Relaxed structures from a DFT study of interstitial Si at the C core of the basal 90° Shockley partial in SiC (P63mc)

They can include metastable forms and reference structures, such as a clean host or a free molecule. Learned potentials proposed many of the starting structures, and made any amorphous part.

The defect in the dipole's cell (C448Si449, charge +2), relaxed in r2SCAN:
897
Lattice="19.5304 -20.1947 -1.4829 17.7455 20.1947 1.5496 0 0 12.3107" pbc="T T T"
C 7.016 -2.952 -0.077
Si 5.321 -2.259 -0.077
C 19.09 -17.975 -0.022
Si 20.882 -17.349 -0.022
C 20.978 -15.459 0.003
C 15.685 -15.424 -0.009
Si 17.455 -14.801 -0.001
Si 22.766 -14.834 0.009
C 17.498 -12.909 0.017
C 22.814 -12.933 0.032
Si 15.735 -12.275 0.015
Si 21.038 -12.29 0.027
Si 26.39 -12.319 0.049
C 10.43 -10.403 0.021
C 15.738 -10.396 0.03
C 21.054 -10.398 0.042
Si 13.965 -9.777 0.028
Si 19.273 -9.763 0.04
C 8.649 -7.937 0.006
C 13.946 -7.898 0.041
Si 10.425 -7.352 0.03
Si 15.704 -7.263 0.05
C 10.421 -5.5 0.047
C 31.802 -5.322 0.03
Si 6.935 -4.842 -0.03
Si 28.175 -4.579 0.037
C 33.715 -2.816 0
C 28.164 -2.606 0.003
Si 31.948 -2.152 -0.018
C 26.4 -10.407 0.054
Si 24.619 -9.753 0.051
C 19.255 -7.868 0.055
C 24.616 -7.839 0.064
C 29.969 -7.833 0.053
Si 21.026 -7.235 0.062
Si 26.398 -7.182 0.066
C 15.659 -5.379 0.068
C 20.975 -5.344 0.081
C 26.383 -5.263 0.08
Si 12.161 -4.83 0.064
Si 17.409 -4.733 0.077
Si 22.744 -4.696 0.091
C 12.126 -2.949 0.1
C 17.307 -2.84 0.096
C 22.631 -2.803 0.12
Si 10.374 -2.432 0.112
Si 15.525 -2.226 0.093
Si 20.809 -2.189 0.11
Si 26.226 -2.077 0.131
C 15.338 -0.337 0.101
C 20.595 -0.305 0.128
Si 13.553 0.279 0.111
Si 18.796 0.322 0.111
Si 24.054 0.371 0.191
C 25.846 -0.221 0.299
C 10.034 -0.595 0.375
C 8.523 -0.544 1.059
C 29.608 -0.196 1.306
Si 7.919 -2.383 1.433
C 2.834 -0.328 1.408
Si 4.626 0.285 1.357
Si 31.394 0.387 1.43
C 4.924 2.163 1.446
Si 6.767 2.748 1.415
Si 18.231 -17.335 1.518
C 23.657 -15.494 1.55
C 18.324 -15.445 1.536
Si 14.829 -14.774 1.532
Si 20.101 -14.815 1.543
Si 7.767 -7.337 1.538
C 7.781 -5.471 1.523
C 4.397 -2.882 1.454
C 30.986 -2.763 1.534
Si 2.664 -2.228 1.456
Si 34.643 -2.19 1.532
Si 29.199 -2.052 1.503
C 34.849 -0.295 1.495
Si 36.641 0.328 1.507
C 31.579 2.276 1.502
Si 33.349 2.883 1.518
Si 28.165 3.026 1.526
C 6.825 4.646 1.51
C 28.179 4.875 1.541
Si 8.634 5.28 1.548
Si 29.947 5.457 1.54
Si 10.43 10.434 1.543
C 15.793 12.306 1.533
C 21.099 12.288 1.539
Si 17.576 12.926 1.531
Si 22.87 12.89 1.539
Si 12.236 12.97 1.53
C 17.628 14.819 1.513
C 22.907 14.773 1.52
Si 19.413 15.442 1.508
Si 14.083 15.48 1.508
C 19.521 17.34 1.479
Si 17.776 17.988 1.478
C 25.489 -12.96 1.58
C 14.856 -12.891 1.551
C 20.15 -12.92 1.562
Si 13.091 -12.266 1.55
Si 18.38 -12.284 1.56
Si 23.709 -12.3 1.574
C 13.089 -10.398 1.564
C 18.391 -10.397 1.575
C 23.727 -10.4 1.587
Si 11.314 -9.796 1.564
Si 16.615 -9.766 1.573
Si 21.942 -9.759 1.584
Si 27.292 -9.752 1.595
C 11.304 -7.93 1.573
C 16.593 -7.877 1.588
C 21.931 -7.858 1.599
C 27.294 -7.828 1.602
Si 13.063 -7.299 1.583
Si 18.358 -7.246 1.596
Si 23.708 -7.214 1.606
Si 29.076 -7.175 1.59
C 13.036 -5.425 1.603
C 18.306 -5.359 1.615
C 23.669 -5.316 1.624
C 29.087 -5.242 1.578
Si 9.554 -4.912 1.586
Si 14.777 -4.762 1.612
Si 20.065 -4.718 1.624
Si 30.914 -4.664 1.566
Si 25.447 -4.649 1.629
C 9.581 -3.081 1.629
C 14.701 -2.871 1.635
C 19.951 -2.825 1.646
Si 12.94 -2.281 1.635
Si 18.15 -2.206 1.641
C 10.574 2.08 1.604
C 15.96 2.2 1.631
C 21.259 2.23 1.638
C 26.431 2.394 1.636
Si 12.372 2.789 1.615
Si 17.724 2.838 1.627
Si 22.995 2.88 1.641
C 12.261 4.678 1.59
C 17.628 4.727 1.604
C 22.928 4.766 1.608
Si 14.048 5.339 1.593
Si 19.393 5.368 1.603
Si 24.669 5.438 1.595
C 8.638 7.204 1.554
C 14.001 7.24 1.574
C 19.346 7.26 1.581
C 24.647 7.31 1.577
C 29.955 7.327 1.558
Si 12.213 7.864 1.564
Si 17.566 7.881 1.576
Si 22.874 7.9 1.579
Si 28.181 7.93 1.561
C 12.207 9.772 1.55
C 17.551 9.771 1.557
C 22.859 9.774 1.564
Si 15.777 10.405 1.551
Si 21.09 10.399 1.557
Si 26.399 10.39 1.565
C 25.355 -2.749 1.666
Si 23.495 -2.158 1.664
C 12.793 -0.386 1.658
C 17.952 -0.319 1.653
C 23.229 -0.279 1.716
Si 11.049 0.188 1.69
Si 16.152 0.307 1.655
Si 21.433 0.338 1.673
Si 26.623 0.548 1.881
Si 8.702 0.072 2.832
Si 28.824 0.552 2.809
Si 6.924 -4.824 3.039
C 6.981 -2.918 2.978
Si 5.25 -2.298 2.996
C 5.218 -0.407 2.951
C 32.219 -0.265 2.982
Si 1.992 0.308 2.967
Si 34.01 0.347 3.03
C 7.676 2.021 2.985
C 2.231 2.196 3.003
C 29.005 2.399 3.044
Si 4.035 2.814 2.976
Si 30.761 2.947 3.048
Si 5.923 5.33 3.034
Si 22.048 15.414 3.045
Si 16.759 15.458 3.047
C 16.869 17.357 3.023
C 19.093 -17.977 3.056
Si 20.884 -17.351 3.061
C 20.98 -15.461 3.079
C 15.685 -15.424 3.068
Si 17.456 -14.802 3.076
Si 22.766 -14.835 3.086
C 17.498 -12.91 3.095
C 22.815 -12.935 3.108
Si 15.734 -12.275 3.093
Si 21.038 -12.291 3.104
Si 26.39 -12.319 3.126
C 10.429 -10.402 3.099
C 15.738 -10.395 3.108
C 21.054 -10.398 3.119
C 26.4 -10.408 3.131
Si 13.965 -9.776 3.107
Si 19.273 -9.763 3.118
Si 24.619 -9.753 3.129
C 8.649 -7.929 3.083
C 13.947 -7.897 3.122
C 19.255 -7.868 3.133
C 24.616 -7.839 3.142
C 29.969 -7.833 3.13
Si 10.423 -7.337 3.113
Si 15.705 -7.262 3.131
Si 21.026 -7.235 3.141
Si 26.398 -7.182 3.144
C 10.416 -5.476 3.133
C 31.803 -5.323 3.108
Si 12.159 -4.818 3.142
Si 28.175 -4.579 3.115
C 33.717 -2.816 3.077
C 28.165 -2.606 3.08
Si 31.95 -2.152 3.06
C 34.196 2.237 3.056
Si 9.687 2.719 3.136
C 9.537 4.61 3.109
C 14.951 4.709 3.139
C 20.285 4.74 3.146
C 25.549 4.839 3.135
C 30.81 4.821 3.075
Si 11.352 5.3 3.123
Si 16.727 5.355 3.138
Si 22.04 5.386 3.143
Si 27.302 5.474 3.091
C 11.315 7.213 3.106
C 16.678 7.252 3.117
C 22.001 7.274 3.121
C 27.297 7.337 3.099
Si 9.536 7.862 3.091
Si 14.894 7.874 3.111
Si 20.226 7.886 3.118
Si 25.523 7.922 3.112
C 9.537 9.778 3.083
C 14.883 9.77 3.093
C 20.209 9.772 3.099
C 25.513 9.787 3.106
Si 13.105 10.413 3.087
Si 18.438 10.402 3.093
Si 23.74 10.394 3.1
C 13.121 12.323 3.071
C 18.452 12.298 3.074
C 23.74 12.273 3.084
Si 14.912 12.94 3.068
Si 20.227 12.914 3.073
C 14.962 14.836 3.05
C 20.273 14.804 3.052
C 15.658 -5.378 3.152
C 20.976 -5.344 3.16
C 26.383 -5.263 3.157
Si 17.408 -4.732 3.158
Si 22.744 -4.696 3.169
C 12.124 -2.933 3.171
C 17.302 -2.839 3.18
C 22.631 -2.802 3.198
Si 10.38 -2.386 3.158
Si 15.517 -2.225 3.184
Si 20.808 -2.189 3.189
Si 26.227 -2.077 3.208
C 10.331 -0.492 3.235
C 15.31 -0.337 3.211
C 20.593 -0.305 3.208
Si 13.508 0.274 3.241
Si 18.794 0.322 3.194
C 13.272 2.166 3.177
C 18.62 2.215 3.172
C 23.872 2.262 3.186
Si 15.053 2.819 3.167
Si 20.371 2.853 3.172
Si 25.573 2.976 3.173
Si 24.055 0.371 3.269
C 25.846 -0.221 3.376
Si 6.556 0.591 3.484
C 7.747 -0.448 4.334
C 29.61 -0.196 4.383
Si 7.785 -2.34 4.545
Si 31.396 0.386 4.507
C 4.974 2.108 4.503
C 17.952 19.883 4.532
Si 18.231 -17.334 4.596
C 18.324 -15.445 4.613
Si 14.828 -14.773 4.609
Si 20.102 -14.815 4.62
C 14.856 -12.891 4.628
C 20.15 -12.919 4.639
Si 13.09 -12.266 4.628
Si 18.38 -12.284 4.637
C 13.088 -10.398 4.642
Si 11.314 -9.795 4.639
C 11.303 -7.928 4.647
Si 7.767 -7.325 4.612
C 7.773 -5.451 4.593
Si 30.915 -4.664 4.644
C 4.388 -2.883 4.56
C 30.987 -2.763 4.611
Si 2.642 -2.255 4.559
Si 34.643 -2.191 4.612
Si 29.2 -2.053 4.58
C 2.747 -0.35 4.554
C 34.85 -0.296 4.576
Si 4.473 0.214 4.608
Si 36.64 0.327 4.595
C 31.58 2.276 4.58
Si 6.801 2.84 4.63
Si 33.35 2.883 4.596
Si 28.165 3.026 4.604
C 6.824 4.69 4.581
C 28.179 4.875 4.619
Si 8.648 5.291 4.644
Si 29.947 5.457 4.618
C 8.641 7.208 4.63
C 29.954 7.328 4.636
Si 12.212 7.862 4.645
Si 28.181 7.931 4.639
C 12.206 9.771 4.627
C 17.55 9.77 4.635
C 22.859 9.777 4.641
Si 10.43 10.434 4.621
Si 15.776 10.405 4.629
Si 21.09 10.4 4.635
Si 26.399 10.395 4.643
C 15.793 12.306 4.611
C 21.098 12.29 4.616
Si 17.575 12.925 4.609
Si 22.869 12.895 4.617
Si 12.236 12.97 4.607
C 17.627 14.819 4.59
C 22.899 14.783 4.597
Si 19.411 15.439 4.586
Si 14.084 15.48 4.586
C 19.519 17.339 4.559
Si 17.771 17.985 4.558
C 25.488 -12.952 4.66
Si 23.709 -12.297 4.65
C 18.391 -10.397 4.652
C 23.726 -10.398 4.663
Si 16.615 -9.766 4.651
Si 21.942 -9.758 4.662
Si 27.291 -9.752 4.674
C 16.594 -7.877 4.667
C 21.931 -7.857 4.677
C 27.294 -7.827 4.679
Si 13.06 -7.293 4.661
Si 18.359 -7.246 4.675
Si 23.708 -7.214 4.683
Si 29.076 -7.175 4.668
C 13.027 -5.416 4.683
C 18.305 -5.359 4.694
C 23.669 -5.316 4.702
C 29.087 -5.242 4.655
Si 9.53 -4.849 4.652
Si 14.767 -4.754 4.692
Si 20.064 -4.717 4.702
Si 25.447 -4.649 4.707
C 9.518 -2.961 4.68
C 14.672 -2.859 4.719
C 19.95 -2.824 4.725
C 25.356 -2.749 4.744
Si 12.896 -2.263 4.732
Si 18.148 -2.204 4.722
Si 23.496 -2.158 4.742
C 17.947 -0.318 4.736
Si 16.145 0.308 4.745
C 10.53 2.088 4.719
C 15.958 2.201 4.713
C 21.259 2.231 4.716
C 26.431 2.394 4.714
Si 12.349 2.773 4.712
Si 17.722 2.839 4.707
Si 22.996 2.88 4.718
C 12.251 4.668 4.673
C 17.627 4.727 4.682
C 22.928 4.766 4.685
Si 14.041 5.334 4.673
Si 19.392 5.368 4.68
Si 24.669 5.439 4.672
C 13.998 7.237 4.652
C 19.345 7.26 4.659
C 24.647 7.311 4.654
Si 17.565 7.88 4.654
Si 22.874 7.901 4.656
C 12.628 -0.378 4.811
C 23.23 -0.279 4.794
Si 21.434 0.339 4.752
Si 10.767 0.193 4.887
Si 26.624 0.548 4.957
Si 28.825 0.552 5.886
Si 7.299 0.246 5.989
C 19.091 -17.974 6.135
Si 20.885 -17.345 6.146
C 15.685 -15.423 6.145
Si 6.915 -4.846 6.129
C 6.966 -2.97 6.091
Si 5.27 -2.276 6.107
Si 31.95 -2.152 6.138
C 5.457 -0.364 6.074
C 32.219 -0.265 6.061
Si 1.966 0.31 6.108
Si 34.01 0.347 6.11
C 7.659 2.122 6.111
C 2.232 2.198 6.079
C 34.196 2.237 6.134
C 29.005 2.399 6.121
Si 4.044 2.81 6.11
Si 30.761 2.947 6.125
C 4.13 4.7 6.099
Si 5.923 5.342 6.138
C 13.12 12.323 6.149
Si 14.912 12.939 6.146
C 14.962 14.836 6.128
C 20.269 14.804 6.133
Si 22.045 15.409 6.136
Si 16.759 15.457 6.127
C 16.87 17.357 6.106
C 20.979 -15.457 6.157
Si 17.456 -14.801 6.154
Si 22.768 -14.834 6.168
C 17.498 -12.909 6.172
C 22.816 -12.933 6.183
Si 15.734 -12.274 6.17
Si 21.039 -12.29 6.181
Si 26.391 -12.315 6.208
C 10.428 -10.402 6.174
C 15.737 -10.395 6.186
C 21.054 -10.398 6.197
C 26.399 -10.404 6.209
Si 13.964 -9.775 6.184
Si 19.274 -9.763 6.195
Si 24.619 -9.752 6.207
C 8.646 -7.929 6.155
C 13.945 -7.895 6.197
C 19.255 -7.868 6.211
C 24.616 -7.838 6.219
C 29.968 -7.832 6.208
Si 10.416 -7.33 6.177
Si 15.703 -7.259 6.207
Si 21.027 -7.234 6.218
Si 26.398 -7.182 6.222
C 10.401 -5.465 6.187
C 15.654 -5.375 6.228
C 20.976 -5.344 6.237
C 26.383 -5.263 6.235
C 31.803 -5.322 6.186
Si 12.14 -4.806 6.219
Si 17.404 -4.73 6.235
Si 22.744 -4.696 6.247
Si 28.176 -4.58 6.192
C 33.717 -2.816 6.157
C 28.165 -2.606 6.157
C 18.621 2.216 6.249
Si 9.559 2.689 6.229
Si 15.044 2.819 6.247
Si 20.372 2.854 6.25
C 9.531 4.616 6.194
C 14.948 4.709 6.217
C 20.286 4.741 6.224
C 25.549 4.839 6.212
C 30.81 4.821 6.152
Si 11.335 5.295 6.206
Si 16.724 5.354 6.216
Si 22.04 5.386 6.22
Si 27.302 5.474 6.168
C 11.314 7.213 6.184
C 16.677 7.251 6.195
C 22.001 7.274 6.198
C 27.297 7.337 6.176
Si 9.537 7.864 6.173
Si 14.892 7.872 6.189
Si 20.225 7.886 6.195
Si 25.523 7.923 6.189
C 9.537 9.78 6.161
C 14.882 9.769 6.17
C 20.208 9.771 6.176
C 25.513 9.788 6.181
Si 13.105 10.413 6.164
Si 18.437 10.401 6.171
Si 23.741 10.397 6.176
C 18.45 12.297 6.152
C 23.741 12.277 6.16
Si 20.224 12.912 6.152
C 12.074 -2.918 6.253
C 17.293 -2.836 6.257
C 22.631 -2.802 6.276
Si 10.308 -2.378 6.278
Si 15.502 -2.22 6.261
Si 20.809 -2.188 6.267
Si 26.228 -2.077 6.286
C 15.282 -0.333 6.288
C 20.594 -0.304 6.286
Si 13.462 0.275 6.329
Si 18.795 0.323 6.272
Si 24.056 0.371 6.346
C 13.264 2.168 6.26
C 23.873 2.262 6.264
Si 25.573 2.976 6.25
C 9.876 -0.546 6.536
C 25.848 -0.221 6.454
C 8.271 -0.552 7.277
C 29.608 -0.196 7.46
C 4.397 -2.886 7.645
Si 7.872 -2.39 7.605
Si 2.669 -2.228 7.641
C 2.856 -0.326 7.622
Si 4.66 0.287 7.622
Si 31.394 0.387 7.584
C 4.918 2.177 7.632
Si 17.767 17.983 7.648
C 17.936 19.883 7.633
Si 18.229 -17.331 7.674
C 23.651 -15.475 7.706
C 18.323 -15.442 7.69
Si 14.829 -14.773 7.687
Si 20.101 -14.811 7.699
C 14.856 -12.89 7.706
C 20.151 -12.916 7.716
C 25.488 -12.948 7.741
Si 13.09 -12.265 7.705
Si 18.38 -12.283 7.714
Si 23.71 -12.297 7.73
C 13.087 -10.397 7.718
C 18.39 -10.396 7.73
C 23.725 -10.397 7.741
Si 11.313 -9.793 7.713
Si 16.615 -9.765 7.728
Si 21.942 -9.758 7.74
C 11.299 -7.925 7.717
C 16.593 -7.876 7.743
Si 7.765 -7.341 7.693
Si 13.057 -7.292 7.735
Si 29.076 -7.175 7.746
C 7.774 -5.48 7.675
C 29.087 -5.242 7.733
Si 9.539 -4.903 7.741
Si 30.914 -4.664 7.721
C 30.986 -2.763 7.689
Si 34.641 -2.19 7.693
Si 29.199 -2.053 7.657
C 34.845 -0.295 7.66
Si 36.634 0.329 7.686
C 31.579 2.276 7.657
Si 6.756 2.79 7.655
Si 33.349 2.883 7.673
Si 28.165 3.026 7.681
C 6.814 4.682 7.67
C 28.179 4.875 7.696
Si 8.631 5.289 7.721
Si 24.669 5.439 7.749
Si 29.947 5.457 7.695
C 8.638 7.213 7.71
C 13.997 7.237 7.73
C 19.345 7.26 7.736
C 24.647 7.311 7.731
C 29.954 7.328 7.713
Si 12.211 7.862 7.722
Si 17.565 7.879 7.731
Si 22.874 7.901 7.733
Si 28.18 7.931 7.716
C 12.206 9.772 7.705
C 17.55 9.77 7.713
C 22.858 9.776 7.717
Si 10.43 10.435 7.7
Si 15.776 10.404 7.706
Si 21.089 10.398 7.713
Si 26.398 10.395 7.717
C 15.792 12.305 7.688
C 21.095 12.285 7.694
Si 17.574 12.924 7.688
Si 22.865 12.887 7.697
Si 12.236 12.97 7.685
C 17.625 14.817 7.671
C 22.893 14.767 7.679
Si 19.409 15.436 7.673
Si 14.084 15.48 7.664
C 19.514 17.335 7.657
Si 27.291 -9.751 7.752
C 21.931 -7.857 7.754
C 27.294 -7.826 7.757
Si 18.358 -7.245 7.751
Si 23.708 -7.214 7.761
C 13.021 -5.415 7.754
C 18.304 -5.358 7.77
C 23.67 -5.316 7.779
Si 14.76 -4.752 7.767
Si 20.064 -4.717 7.779
Si 25.447 -4.649 7.784
C 9.55 -3.067 7.791
C 14.658 -2.857 7.792
C 19.949 -2.823 7.801
C 25.356 -2.749 7.821
Si 12.875 -2.261 7.805
Si 18.146 -2.203 7.796
Si 23.497 -2.158 7.819
C 17.944 -0.316 7.809
Si 16.137 0.309 7.814
Si 21.437 0.339 7.827
C 10.518 2.087 7.791
C 15.957 2.202 7.787
C 21.261 2.231 7.793
C 26.431 2.394 7.791
Si 12.325 2.77 7.787
Si 17.721 2.839 7.783
Si 22.997 2.88 7.796
C 12.246 4.669 7.75
C 17.626 4.727 7.759
C 22.929 4.766 7.763
Si 14.035 5.332 7.751
Si 19.391 5.368 7.758
C 12.58 -0.376 7.88
C 23.232 -0.279 7.87
Si 10.705 0.189 7.995
Si 26.624 0.548 8.036
Si 7.471 0.211 8.945
Si 28.824 0.552 8.964
C 5.593 -0.364 9.087
C 32.214 -0.264 9.138
C 19.085 -17.971 9.211
Si 20.877 -17.342 9.216
C 20.976 -15.453 9.236
C 15.685 -15.423 9.223
Si 17.456 -14.8 9.232
Si 22.765 -14.825 9.244
C 17.498 -12.908 9.25
Si 15.734 -12.274 9.248
C 8.647 -7.938 9.236
Si 6.928 -4.85 9.204
C 7.001 -2.97 9.158
C 33.714 -2.817 9.234
C 28.165 -2.606 9.235
Si 5.312 -2.262 9.161
Si 31.947 -2.152 9.216
Si 2.022 0.316 9.161
Si 34.003 0.349 9.188
C 7.682 2.105 9.15
C 2.223 2.209 9.164
C 34.194 2.239 9.211
C 29.005 2.399 9.199
Si 4.032 2.829 9.171
Si 30.761 2.947 9.203
C 30.81 4.821 9.229
Si 5.923 5.34 9.209
Si 27.303 5.474 9.246
Si 9.536 7.864 9.25
C 9.537 9.782 9.239
C 14.882 9.769 9.248
Si 13.105 10.413 9.242
Si 18.438 10.401 9.248
C 13.12 12.323 9.227
C 18.451 12.296 9.23
C 23.738 12.268 9.238
Si 14.911 12.939 9.224
Si 20.226 12.911 9.231
C 14.961 14.835 9.207
C 20.272 14.801 9.214
Si 22.048 15.411 9.215
Si 16.758 15.457 9.207
C 16.867 17.356 9.189
C 22.814 -12.927 9.264
Si 21.038 -12.288 9.26
Si 26.391 -12.317 9.285
C 10.43 -10.403 9.251
C 15.737 -10.395 9.263
C 21.053 -10.396 9.275
C 26.399 -10.405 9.289
Si 13.964 -9.776 9.26
Si 19.273 -9.762 9.273
Si 24.619 -9.753 9.285
C 13.944 -7.896 9.271
C 19.255 -7.868 9.288
C 24.616 -7.839 9.297
C 29.968 -7.832 9.286
Si 10.421 -7.349 9.26
Si 15.702 -7.26 9.282
Si 21.027 -7.234 9.295
Si 26.398 -7.182 9.3
C 10.412 -5.496 9.276
C 15.653 -5.375 9.301
C 20.976 -5.344 9.314
C 26.383 -5.263 9.313
C 31.802 -5.323 9.264
Si 12.146 -4.818 9.299
Si 17.404 -4.73 9.31
Si 22.745 -4.696 9.324
Si 28.175 -4.579 9.27
C 12.09 -2.93 9.337
C 17.294 -2.837 9.33
Si 15.503 -2.221 9.331
Si 20.81 -2.189 9.342
Si 18.801 0.323 9.342
C 13.264 2.169 9.329
C 18.623 2.216 9.324
C 23.873 2.262 9.342
Si 9.558 2.693 9.29
Si 15.043 2.819 9.32
Si 20.373 2.854 9.326
Si 25.573 2.976 9.328
C 9.533 4.622 9.271
C 14.948 4.709 9.294
C 20.286 4.741 9.301
C 25.549 4.839 9.289
Si 11.332 5.297 9.281
Si 16.724 5.355 9.293
Si 22.04 5.386 9.297
C 11.314 7.216 9.262
C 16.677 7.252 9.273
C 22.002 7.274 9.275
C 27.297 7.336 9.253
Si 14.892 7.872 9.266
Si 20.226 7.885 9.272
Si 25.523 7.922 9.266
C 20.208 9.77 9.254
C 25.513 9.786 9.258
Si 23.739 10.392 9.255
C 22.632 -2.802 9.352
Si 10.327 -2.406 9.361
Si 26.227 -2.077 9.363
C 15.281 -0.334 9.354
C 20.598 -0.304 9.359
Si 13.457 0.276 9.386
Si 24.056 0.371 9.424
C 25.847 -0.221 9.532
C 9.908 -0.569 9.645
C 8.314 -0.552 10.355
C 29.607 -0.196 10.539
C 4.422 -2.874 10.708
Si 7.898 -2.387 10.674
Si 2.689 -2.223 10.706
Si 29.198 -2.052 10.736
C 2.911 -0.324 10.679
C 34.845 -0.294 10.73
Si 4.745 0.285 10.652
Si 36.636 0.331 10.747
Si 31.392 0.387 10.663
C 4.933 2.177 10.693
C 31.579 2.276 10.735
Si 6.774 2.769 10.691
C 6.822 4.67 10.74
C 17.629 14.819 10.748
Si 19.415 15.442 10.748
Si 14.083 15.48 10.742
C 19.524 17.341 10.73
Si 17.778 17.988 10.724
C 17.967 19.887 10.704
Si 18.228 -17.332 10.751
C 23.653 -15.48 10.78
C 18.322 -15.443 10.769
Si 14.829 -14.774 10.765
Si 20.1 -14.812 10.776
C 25.49 -12.959 10.818
C 14.857 -12.891 10.784
C 20.15 -12.917 10.796
Si 13.091 -12.267 10.783
Si 18.38 -12.283 10.793
Si 23.711 -12.3 10.808
C 13.089 -10.4 10.796
C 18.39 -10.397 10.808
C 23.726 -10.399 10.82
Si 11.315 -9.8 10.793
Si 16.615 -9.766 10.805
Si 21.942 -9.759 10.818
Si 27.291 -9.752 10.829
C 11.304 -7.936 10.8
C 16.593 -7.877 10.819
C 21.931 -7.857 10.832
C 27.294 -7.827 10.835
Si 7.766 -7.343 10.771
Si 13.06 -7.299 10.812
Si 18.358 -7.246 10.828
Si 23.708 -7.214 10.839
Si 29.076 -7.175 10.824
C 7.778 -5.481 10.755
C 13.03 -5.425 10.831
C 18.305 -5.359 10.846
C 29.087 -5.242 10.811
Si 9.547 -4.917 10.82
Si 14.767 -4.757 10.843
Si 30.914 -4.664 10.799
C 30.985 -2.763 10.767
Si 34.641 -2.19 10.767
Si 33.349 2.884 10.751
Si 28.165 3.026 10.759
C 12.251 4.671 10.826
C 17.629 4.728 10.836
C 22.928 4.766 10.84
C 28.179 4.875 10.774
Si 8.632 5.288 10.791
Si 14.038 5.334 10.826
Si 19.393 5.368 10.835
Si 24.669 5.438 10.827
Si 29.947 5.457 10.773
C 8.638 7.213 10.787
C 13.998 7.238 10.807
C 19.346 7.261 10.814
C 24.648 7.31 10.809
C 29.955 7.327 10.791
Si 12.212 7.864 10.798
Si 17.566 7.88 10.808
Si 22.874 7.899 10.811
Si 28.181 7.93 10.793
C 12.206 9.773 10.783
C 17.551 9.77 10.79
C 22.858 9.773 10.796
Si 10.43 10.434 10.777
Si 15.776 10.405 10.784
Si 21.09 10.397 10.791
Si 26.399 10.39 10.797
C 15.793 12.306 10.766
C 21.097 12.285 10.772
Si 17.576 12.926 10.766
Si 22.868 12.887 10.774
Si 12.235 12.97 10.763
C 22.901 14.767 10.756
C 23.669 -5.316 10.857
Si 20.065 -4.717 10.855
Si 25.447 -4.649 10.862
C 9.566 -3.084 10.875
C 14.677 -2.862 10.868
C 19.952 -2.825 10.876
C 25.356 -2.749 10.899
Si 12.9 -2.268 10.879
Si 18.151 -2.204 10.868
Si 23.496 -2.158 10.897
C 12.626 -0.379 10.95
C 17.958 -0.318 10.876
C 23.23 -0.279 10.948
Si 16.161 0.309 10.873
Si 21.435 0.339 10.905
C 10.534 2.08 10.86
C 15.964 2.202 10.858
C 21.26 2.231 10.871
C 26.431 2.394 10.869
Si 12.334 2.772 10.855
Si 17.725 2.84 10.857
Si 22.996 2.88 10.874
Si 10.764 0.178 11.061
Si 26.623 0.548 11.114
Si 7.524 0.218 12.029
Si 28.823 0.552 12.043
C 5.624 -0.363 12.184
C 32.216 -0.264 12.215
Si 2.006 0.317 12.195
C 7.703 2.104 12.219
C 2.223 2.208 12.231
Si 4.032 2.826 12.219
Si 34.007 0.348 12.263
C 34.194 2.238 12.289
C 29.005 2.399 12.277
Si 9.581 2.7 12.348
Si 30.761 2.947 12.281
C 9.541 4.622 12.344
C 30.81 4.821 12.307
Si 5.926 5.325 12.276
Si 27.303 5.474 12.323
C 11.316 7.216 12.339
C 27.298 7.337 12.331
Si 9.536 7.862 12.325
Si 14.894 7.874 12.343
Si 25.523 7.921 12.344
C 9.537 9.78 12.317
C 14.883 9.77 12.325
C 20.209 9.77 12.333
C 25.514 9.784 12.338
Si 13.105 10.414 12.319
Si 18.439 10.402 12.326
Si 23.739 10.391 12.333
C 13.12 12.323 12.305
C 18.453 12.298 12.307
C 23.739 12.267 12.316
Si 14.912 12.94 12.302
Si 20.229 12.914 12.307
C 14.961 14.835 12.284
C 20.279 14.805 12.288
Si 22.058 15.419 12.286
Si 16.758 15.458 12.282
C 16.866 17.356 12.26
C 13.286 2.171 12.396
C 18.621 2.215 12.403
C 23.872 2.262 12.419
Si 15.058 2.825 12.393
Si 20.372 2.853 12.404
Si 25.573 2.976 12.406
C 14.954 4.713 12.37
C 20.286 4.74 12.379
C 25.549 4.839 12.367
Si 11.339 5.301 12.353
Si 16.729 5.357 12.369
Si 22.04 5.386 12.375
C 16.679 7.253 12.35
C 22.002 7.273 12.354
Si 20.226 7.886 12.35
C 17.958 19.886 13.76
